We ran r2SCAN on ordered Ti<sub>0.5</sub>Hf<sub>0.5</sub>GeSi (space group C2, No. 5) and found that its ⟨d⟩ from the Hf site to its 10 NNs is 2.793 Å.